Computed values

| Compound | Symmetry | Method | G [GPa] | E-modulus [GPa] | Poisson's ratio ν | Mass per unit volume [g/cm³] | Modulus of hydrostatic compression [GPa] | A^U |
|---|---|---|---|---|---|---|---|---|
| InCu2Te2S | Cc | r²SCAN+rVV10 | 18.9 | 51.4 | 0.36 | 5.92 | 62.0 | 0.98 |
| C14H8N6Ni2 | C2/c | r²SCAN+rVV10 | 11.0 | 28.9 | 0.31 | 2.00 | 22.9 | 3.8 |
| Cr3Zn2MgO8 | R-3m | r²SCAN+U | 84.4 | 221 | 0.31 | 5.07 | 189 | 0.39 |
| SnMnMgS4 | Imma | DFT-r2SCAN | 26.9 | 71.3 | 0.32 | 3.60 | 67.6 | 1.3 |
| ZnZrSc2N | P4/mmm | DFT-r2SCAN | 96.1 | 230 | 0.20 | 5.10 | 126 | 0.06 |
| C5H5ClCuN2O3 | C2/c | r²SCAN+rVV10 | 10.6 | 27.9 | 0.31 | 2.25 | 17.6 | 8.6 |
| ordered In0.5Al0.5F3 | C2/m | r²SCAN+rVV10 | 35.8 | 89.8 | 0.26 | 4.49 | 39.9 | 9.0 |
| CoLaF7 | P21/c | r²SCAN+U | 23.4 | 59.4 | 0.27 | 4.28 | 36.3 | 3.9 |
| HgZnAsO5H | Pnma | DFT-r2SCAN | 35.0 | 90.8 | 0.30 | 6.68 | 67.4 | 0.68 |
| Pd3RuLa4 | Pmm2 | DFT-r2SCAN | 18.5 | 50.9 | 0.38 | 8.11 | 68.9 | 1.1 |
| Ga5Pt3Si | C2/c | DFT-r2SCAN | 22.7 | 64.5 | 0.42 | 10.4 | 140 | 0.54 |
| AuY5Te4 | I4/m | r²SCAN+rVV10 | 35.5 | 89.4 | 0.26 | 6.70 | 62.0 | 1.3 |